crystal  space group  method  VB1–VB2 splitting [eV]
Ba6As2NBr3  C2/m, no. 12  r2SCAN+rVV10  0.00